We ran r2SCAN+rVV10 on a surface Si atom (bonded to 3 Co and Si, and to O of the adsorbate; 0.1 Å above the adsorbate-free surface's top heavy atom) beside intact adsorbed Co(CO)3(NO) on CoSi$_2$(111) without adsorbates, its outer trilayer consisting of one Co plane between two Si planes (θ = 0.91 nm⁻²) (remark: at best metastable, as a reacted form is lower) and found that its shortest Si–Co bond length is 2.25 Å, its largest bonded Si–Co distance is 2.34 Å, its Si–Si bond length is 2.56 Å and its bond length between surface Si and adsorbate O is 1.76 Å.